Simulation summary

Compound & Space group & Case & Functional & Remark & Result \\
\hline
polar orthorhombic (Pca21) HfO2 & - & (101) film at -2% biaxial strain, single domain, axis 1 the long one and 3 along the polarization as counted from fluorite & r2SCAN+rVV10 & not checked against measurements & piezoelectric constant e33 -1.66 C/m²; piezoelectric constant e31 -1.42 C/m²; piezoelectric constant e32 -1.75 C/m²; piezoelectric constant e15 -0.22 C/m²; piezoelectric constant e24 0.63 C/m² \\
zinc telluride & - & B-on-Zn substitution & r2SCAN+rVV10 with HSE06 band edges & spin-orbit coupling matters here, and is left out; this method missed its lab check & transition level above valence band (+1/-1) 1.70 eV; transition level below conduction band (+1/-1) 0.62 eV \\
polar orthorhombic HfO$_{2}$ (space group Pca2_1) with 6.25% of the cations replaced by La and 6.25% by Nb & - & zero stress, one Hf$_{28}$La$_{2}$Nb$_{2}$O$_{64}$ special quasirandom structure (SQS) & DFT-LDA & not checked against measurements & theoretical band gap (counting any defect levels) 3.09 eV \\
B2 RuSi & - & crystal structure from r2SCAN & r2SCAN meta-GGA & - & ballistic conductance per area (across the (001) plane) 0.428 ×10¹⁵ S/m²; ballistic conductance per area (across the (110) plane) 0.424 ×10¹⁵ S/m²; ballistic conductance per area (across the (111) plane) 0.428 ×10¹⁵ S/m² \\
gas-phase reaction HfCp2Cl2 + Si(OH)(NH2)3 → Hf(OSi(NH2)3)CpCl2 + CpH & - & second reactant: a molecular model of a silanol on nitride; surface modeled: silicon nitride & transition-state theory with Eckart tunneling on PW6B95-D3(BJ)//ωB97X-D3(BJ) & not checked against measurements; another of the model's groups binds in the highest saddle, which may lie too low & log10 of the rate constant in cm³ molecule⁻¹ s⁻¹ (100 °C, high-pressure limit) -21.3; log10 of the rate constant in cm³ molecule⁻¹ s⁻¹ (200 °C, high-pressure limit) -20.5; log10 of the rate constant in cm³ molecule⁻¹ s⁻¹ (300 °C, high-pressure limit) -20.0; log10 of the rate constant in cm³ molecule⁻¹ s⁻¹ (400 °C, high-pressure limit) -19.5 \\
bixbyite In$_{2}$O$_{3}$ & Ia-3, #206 & W$_{In}$-C$_{O}$ associate, charge +3, C1 symmetry, atom: the defect's C, with 1 O, 1 W and 2 In as neighbours & r2SCAN meta-GGA & - & single-atom (Einstein) wavenumber (stiffest axis, with all other atoms held) 854 cm-1; single-atom (Einstein) wavenumber (middle axis, with all other atoms held) 539 cm-1; single-atom (Einstein) wavenumber (softest axis, with all other atoms held) 398 cm-1 \\
second transition state in the aqueous cleavage of the Si-O bond of Si(CH2SiH3)(OH)2-OSiH3 (a cluster model of a low-k film or a silane's monolayer) by F⁻ & - & 3 further explicit waters, etchant at 1 mol/L, associative path; at this point: Si-O breaks & B3LYP-D4/C-PCM & - & Si-O distance (bond to the leaving group) 2.327 Å; magnitude of the imaginary frequency 169 cm-1 \\
polar orthorhombic HfO$_{2}$ (space group Pca2_1) with 6.25% of the cations replaced by Y and 6.25% by Nb & - & Hf$_{28}$Y$_{2}$Nb$_{2}$O$_{64}$ SQS (one configuration), (001) film, in-plane strain 0% biaxial, single domain, long axis labelled 1, polarization axis labelled 3 with its sense taken from the fluorite parent & r2SCAN+rVV10 & - & clamped-ion piezoelectric constant e33 0.63 C/m²; internal-strain part of the piezoelectric constant e33 -2.08 C/m²; clamped-ion elastic constant C33 448 GPa \\